Calculated properties

Al₂InScO₆ (space group R3) / HSEsol (remark: doubtful: it includes the strain energy of another functional's geometry) / ΔH_mix relative to ScAlO₃ (R32) and InAlO₃ (R32) -1.568 meV/atom